Within r2SCAN, the (0001) face of Ca2Ni6P3 (P-62m) (remark: on the Ca2Ni3 side of (0001), C next to Ca and Ni, H to Ni) is found to have a r2SCAN activation energy for CH4 dissociation from the gas phase of 0.492 eV, a dissociation barrier of adsorbed CH4 (r2SCAN) of 0.65 eV, a transition-state (TS) energy for CH4 splitting at the r2SCAN level of 0.49 eV and a r2SCAN dissociative adsorption energy of CH4 (adjacent fragments) of -1.16 eV.

Within r2SCAN, the (10-10) face of CaZn5 (P6/mmm) (remark: on the CaZn side of (10−10), C next to Ca, H to Ca and Zn) is found to have a r2SCAN activation energy for CH4 dissociation from the gas phase of 1.037 eV and a transition-state (TS) energy for CH4 splitting at the r2SCAN level of 1.04 eV.

Within r2SCAN, the (1 0 0) face of ordered Mg0.5Cd0.5Te (P-4m2) (remark: on (100), C next to Mg, H to Te) is found to have a r2SCAN activation energy for CH4 dissociation from the gas phase of 1.686 eV, a dissociation barrier of adsorbed CH4 (r2SCAN) of 1.92 eV, a transition-state (TS) energy for CH4 splitting at the r2SCAN level of 1.69 eV and a r2SCAN dissociative adsorption energy of CH4 (adjacent fragments) of 1.42 eV.

Within r2SCAN, the (11-23) face of Sc2Rh3Ga (R-3m) (remark: on (11−23), C next to Rh and Sc, H to Rh) is found to have a r2SCAN activation energy for CH4 dissociation from the gas phase of 0.295 eV, a dissociation barrier of adsorbed CH4 (r2SCAN) of 0.56 eV, a transition-state (TS) energy for CH4 splitting at the r2SCAN level of 0.29 eV and a r2SCAN dissociative adsorption energy of CH4 (adjacent fragments) of -0.72 eV.

The (0 1 0) face of Y2Cu3 (Cmce) was studied in r2SCAN (remark: on (010), next to Y), where its r2SCAN activation energy for CH4 dissociation from the gas phase equals 0.782 eV, its dissociation barrier of adsorbed CH4 (r2SCAN) equals 0.94 eV and its transition-state (TS) energy for CH4 splitting at the r2SCAN level equals 0.78 eV.

The (001) surface of Sc2Mg3Co (P4/mmm) was studied in r2SCAN (remark: on the first side of (001), next to Mg), where its r2SCAN activation energy for CH4 dissociation from the gas phase equals 1.797 eV and its transition-state (TS) energy for CH4 splitting at the r2SCAN level equals 1.80 eV.

Within r2SCAN, the (0 0 1) face of Dy2Rh2In (Immm) (remark: on (001), C next to Dy, H to Dy and Rh) is found to have a r2SCAN activation energy for CH4 dissociation from the gas phase of 0.917 eV, a dissociation barrier of adsorbed CH4 (r2SCAN) of 1.08 eV, a transition-state (TS) energy for CH4 splitting at the r2SCAN level of 0.92 eV and a r2SCAN dissociative adsorption energy of CH4 (adjacent fragments) of -0.01 eV.

Within r2SCAN, the (0001) face of hcp Hf (remark: on (0001)) is found to have a r2SCAN activation energy for CH4 dissociation from the gas phase of 0.459 eV, a r2SCAN dissociative adsorption energy of CH4 (adjacent fragments) of -1.43 eV and a transition-state (TS) energy for CH4 splitting at the r2SCAN level of 0.46 eV.

The (01-12) face of Mn3C2 (R-3c) was studied in r2SCAN (remark: on (01−12), next to Mn), where its r2SCAN activation energy for CH4 dissociation from the gas phase equals 0.868 eV, its r2SCAN dissociative adsorption energy of CH4 (adjacent fragments) equals 0.21 eV and its transition-state (TS) energy for CH4 splitting at the r2SCAN level equals 0.87 eV.

Within r2SCAN, the (1 1 1) face of Ni7Pt (Fm-3m) (remark: on the Ni side of (111), next to Ni) is found to have a r2SCAN activation energy for CH4 dissociation from the gas phase of 0.704 eV, a r2SCAN dissociative adsorption energy of CH4 (adjacent fragments) of -0.13 eV and a transition-state (TS) energy for CH4 splitting at the r2SCAN level of 0.70 eV.

The (1 1 2) face of Cu6Sn5 (C2/c) was studied in r2SCAN (remark: on (112), next to Cu), where its r2SCAN activation energy for CH4 dissociation from the gas phase equals 1.755 eV and its transition-state (TS) energy for CH4 splitting at the r2SCAN level equals 1.75 eV.

The (0001) face of Zr2Zn3Al (R-3m) was studied in r2SCAN (remark: on the Zr side of (0001), next to Zr), where its r2SCAN activation energy for CH4 dissociation from the gas phase equals 0.763 eV, its dissociation barrier of adsorbed CH4 (r2SCAN) equals 1.02 eV and its transition-state (TS) energy for CH4 splitting at the r2SCAN level equals 0.76 eV.